Simulation summary

formula; space group; system; functional; remark; result
Cu6RhIr; P-6m2; -; WC; -; calculated band gap Eg 0.0 eV
CsYOS; Pmm2; -; DFT (PBE); -; volume 31 Å3/atom
CdHg3Co2; Cmmm; -; DFT (PBE); -; "cell parameter a 9.234 Å; b lattice parameter 9.243 Å; c-axis length 2.863 Å"
Na2NF; P-6m2; pressurized to 5 GPa; DFT (PBEsol); -; volume 13 Å3/atom
Zn15Co8Ta6; Fm-3m; -; DFT (PBE); -; cell parameter a 11.84 Å
Sc2YN3; I4/mmm; +1.6% biaxial strain in the (001) plane, other dimensions held; DFT (PBEsol); -; "mean distance to the closest neighbouring atom 2.224 Å; minimum first-shell distance around Y 2.352 Å; maximum distance from Y to its first-shell neighbors 2.379 Å"
W2S3Se; -; sheet; DFT (r2SCAN); doubtful; hole effective mass mh* harmonically averaged over directions 0.407 m_e
AlB3As4; P-43m; (001)-plane biaxial strain: -4.5%; DFT (PBEsol); doubtful: the gap is so narrow that the bands may be inverted; average electron effective mass 0.31 m_e
Ru4SbP; P4mm; -; PET-OMat-S (machine-learned potential); -; "isotropic shear modulus μ (Hill approximation) 58.70 GPa; aggregate Young's modulus Y (VRH) 159.7 GPa; elastic stiffness coefficient c11 281.3 GPa; elastic stiffness coefficient c12 121.5 GPa; elastic stiffness coefficient c13 143.5 GPa; elastic stiffness coefficient c33 358.7 GPa"
SnSi2O6; C2; -; SevenNet-l3i5+D3(BJ) (machine-learned potential); -; E_f -2.3 eV per atom
GaAlBi2; P3m1; -; DFT (PBEsol); -; lowest q = 0 optical phonon frequency ν_opt (minus sign if imaginary) 25.40 cm⁻¹
ScTlS2; P63/mmc; (0001)-plane biaxial strain: +1%; DFT (PBEsol); -; "lowest q = 0 optical phonon frequency ν_opt (minus sign if imaginary) 34.90 cm⁻¹; ε∞ (isotropic average) 9.214; polarization-averaged long-wavelength refractive index 3.035"